DFT (r2SCAN) gives the screw-oriented perfect dislocation in boron phosphide (BP) [F-43m] (Burgers vector 1/2⟨110⟩, line along ⟨110⟩, core structure: glide set, reconstructed with a double period, dipole array with cores 16 Å apart) (remark: not checked against measurements) a dislocation core energy with the core cutoff radius set to b of 0.814 eV/Å, a total dislocation energy per unit length, core plus elastic of 1.710 eV/Å, a Kb²/4π of 0.862 eV/Å and a ΔV/L of the dislocation of 2.3 Å³/Å. DFT (PBEsol) predicts that the prismatic edge ⟨a⟩ dislocation in hafnium (Hf) [P6₃/mmc] (1/3⟨11-20⟩(1-100) slip system, dislocation line along [0001], dipole supercell with cores 24 Å apart) (remark: not checked against measurements; includes a splitting whose width the cell sets) has a dislocation core energy with the core cutoff radius set to b of 0.279 eV/Å. DFT (PBEsol) gives the 1/2⟨110⟩ 60-degree dislocation in gold (Au) [Fm-3m] (b = 1/2⟨110⟩, line direction ⟨110⟩, slip plane (111), periodic dislocation dipole, core separation 22 Å) (remark: not checked against measurements; the shear moduli aren't converged; includes a splitting whose width the cell sets) a dislocation core energy with the core cutoff radius set to b of 0.018 eV/Å. DFT (r2SCAN) predicts that the 90° Shockley partial dislocation in zinc selenide (ZnSe) [F-43m] (b = 1/6⟨112⟩, line direction ⟨110⟩, slip plane (111), lowest-energy core found, periodic dislocation dipole, core separation 19 Å) (remark: not checked against measurements; a split core, whose energy depends on the cell) has an E_core (rc = b, mean of Se and Zn cores) of 0.262 eV/Å and an average line energy of the Se- and Zn-terminated dislocation cores, sum of core, elastic strain and fault terms of 0.506 eV/Å. DFT (r2SCAN) gives the (0001) Shockley partial with b = 1/3⟨1-100⟩ and 30° character in silicon carbide (SiC) [P6₃mc] (4H polytype, Burgers vector 1/3⟨1-100⟩, line along ⟨11-20⟩, glide plane (0001), core structure: glide set, with its core atoms paired along the line, dipole array with cores 17 Å apart) (remark: not checked against measurements) an E_core (rc = b, mean of C and Si cores) of 0.406 eV/Å, an average line energy of the C- and Si-terminated dislocation cores, sum of core, elastic strain and fault terms of 1.017 eV/Å, a Kb²/4π of 0.316 eV/Å and a volume change per unit dislocation length, C/Si core average of 1.2 Å³/Å. DFT (r2SCAN) gives the undissociated 60° dislocation in zinc sulphide (ZnS) [F-43m] (Burgers vector 1/2⟨110⟩, line along ⟨110⟩, glide plane (111), core structure: glide set, with a 5/7 ring and a single period, dipole array with cores 19 Å apart) (remark: not checked against measurements; depends a little on where the elastic correction puts the line) an E_core (rc = b, mean of S and Zn cores) of 0.574 eV/Å. DFT (r2SCAN) predicts that the (0001) Shockley partial with b = 1/3⟨1-100⟩ and 30° character in indium nitride (InN) [P6₃mc] (Burgers vector 1/3⟨1-100⟩, line along ⟨11-20⟩, glide plane (0001), core structure: glide set, unreconstructed, dipole array with cores 17 Å apart) (remark: not checked against measurements; the cell has little or no gap, so it may not be converged) has an E_core (rc = b, mean of In and N cores) of 0.282 eV/Å and an average line energy of the In- and N-terminated dislocation cores, sum of core, elastic strain and fault terms of 0.546 eV/Å. DFT (r2SCAN) predicts that the Frank partial of interstitial type in AlAs [F-43m] (Burgers vector 1/3⟨111⟩, line along ⟨110⟩, fault plane (111), lowest core structure found, dipole array with cores 19 Å apart) (remark: not checked against measurements; the cell has little or no gap, so it may not be converged; a split core, whose energy depends on the cell) has an E_core (rc = b, mean of Al and As cores) of 0.822 eV/Å and an average line energy of the Al- and As-terminated dislocation cores, sum of core, elastic strain and fault terms of 1.039 eV/Å. DFT (r2SCAN) predicts that the screw-oriented perfect dislocation in gallium phosphide (GaP) [F-43m] (Burgers vector 1/2⟨110⟩, line along ⟨110⟩, core structure: shuffle set, in the middle of a six-membered ring, dipole array with cores 19 Å apart) (remark: not checked against measurements) has a dislocation core energy with the core cutoff radius set to b of 0.520 eV/Å, a total dislocation energy per unit length, core plus elastic of 0.955 eV/Å, a Kb²/4π of 0.403 eV/Å and a ΔV/L of the dislocation of 1.1 Å³/Å. DFT (r2SCAN) gives the 90° Shockley partial dislocation in gallium antimonide (GaSb) [F-43m] (Burgers vector 1/6⟨112⟩, line along ⟨110⟩, glide plane (111), core structure: glide set, with the single-period reconstruction, dipole array with cores 21 Å apart) (remark: not checked against measurements; the cell has little or no gap, so it may not be converged) an E_core (rc = b, mean of Ga and Sb cores) of 0.130 eV/Å and an average line energy of the Ga- and Sb-terminated dislocation cores, sum of core, elastic strain and fault terms of 0.449 eV/Å. DFT (PBEsol) gives the edge dislocation with Burgers vector 1/2⟨110⟩ in iridium (Ir) [Fm-3m] (b = 1/2⟨110⟩, line direction ⟨112⟩, slip plane (111), periodic dislocation dipole, core separation 24 Å) (remark: not checked against measurements; includes a splitting whose width the cell sets) a dislocation core energy with the core cutoff radius set to b of 0.313 eV/Å. DFT (r2SCAN) predicts that the perfect 60° dislocation in BAs [F-43m] (Burgers vector 1/2⟨110⟩, line along ⟨110⟩, glide plane (111), core structure: glide set, with a 5/7 ring and a single period, dipole array with cores 17 Å apart) (remark: not checked against measurements; the cell has little or no gap, so it may not be converged) has an E_core (rc = b, mean of As and B cores) of 0.545 eV/Å and a mean line energy of the As and B cores, including core and elastic contributions of 1.764 eV/Å. DFT (r2SCAN) gives the perfect screw dislocation in InP [F-43m] (Burgers vector 1/2⟨110⟩, line along ⟨110⟩, core structure: shuffle set, in the middle of a six-membered ring, dipole array with cores 20 Å apart) (remark: not checked against measurements) a dislocation core energy with the core cutoff radius set to b of 0.371 eV/Å, a total dislocation energy per unit length, core plus elastic of 0.677 eV/Å, a Kb²/4π of 0.277 eV/Å and a ΔV/L of the dislocation of 0.3 Å³/Å. DFT (r2SCAN) gives the threading screw (c-type) dislocation in GaN [P63mc] (Burgers vector [0001], line along [0001], core structure: double 6 ring, with bonds between like atoms, dipole array with cores 19 Å apart) (remark: not checked against measurements) a dislocation core energy with the core cutoff radius set to b of 2.705 eV/Å, a total dislocation energy per unit length, core plus elastic of 3.616 eV/Å, a Kb²/4π of 1.311 eV/Å and a ΔV/L of the dislocation of -0.9 Å³/Å. DFT (r2SCAN) gives the vacancy Frank partial in germanium (Ge) [Fd-3m] (Burgers vector 1/3⟨111⟩, line along ⟨110⟩, fault plane (111), core structure: 5/7 ring, with every atom fourfold, dipole array with cores 17 Å apart) (remark: not checked against measurements; the cell has little or no gap, so it may not be converged) a dislocation core energy with the core cutoff radius set to b of 0.674 eV/Å and an E_core + Eel + ESF per unit length of dislocation of 0.985 eV/Å. DFT (r2SCAN) predicts that the interstitial-type Frank partial dislocation in indium arsenide (InAs) [F-43m] (Burgers vector b = 1/3⟨111⟩, dislocation line ∥ ⟨110⟩, stacking fault plane (111), most stable core found, periodic dipole array, core–core distance 22 Å) (remark: not checked against measurements; the cell has little or no gap, so it may not be converged) has an E_core (rc = b, mean of As and In cores) of 0.615 eV/Å and an average line energy of the As- and In-terminated dislocation cores, sum of core, elastic strain and fault terms of 0.780 eV/Å.